[r²SCAN+U] Na2CdCoO4 (space group I-4): hole mass (in the ab plane) = 23 m_e, hole mass (along c) = 12 m_e
[r²SCAN shifted to the HSE06 gap] Tl3Mg2F7 (space group I4/mmm): onset of direct absorption at 1 per μm = 4.64 eV, theoretical onset above band gap = 0.02 eV, onset of direct absorption at 10 per μm = 4.97 eV, direct absorption at 589 nm = 0.00 per μm, efficiency of an ideal solar cell 0.5 μm thick by direct absorption = 0.0 %
[r2SCAN meta-GGA] VCrMn2 (space group P4/mmm): interband ε2 (3 eV) = 16, interband ε2 (5 eV) = 10
[r2SCAN meta-GGA] Zr3PtAu2Al3 (space group P-62m): permittivity at 633 nm (ε1) = 5.8, permittivity at 633 nm (ε2) = 23
[r2SCAN meta-GGA] Mg3Ga (space group I4/mmm): interband ε2 (0.5 eV) = 34, interband ε2 (0.75 eV) = 42, interband ε2 (1 eV) = 53, interband ε2 (1.25 eV) = 53, interband ε2 (1.5 eV) = 46, interband ε2 (2 eV) = 17
[r2SCAN meta-GGA] Ba2Mg2As2O (space group C2/m): electron effective mass = 0.39 electron masses
[r²SCAN+U] BaV7O9 (space group P4/mmm): states at the Fermi level per eV per atom of its element (Ba 5d) = 0.008, states at the Fermi level per eV per atom of its element (V 3d) = 0.29, states at the Fermi level per eV per atom of its element (O 2p) = 0.023
[r2SCAN meta-GGA] Zr6RhGa (space group R-3): permittivity at 633 nm (ε1) = -11, permittivity at 633 nm (ε2) = 30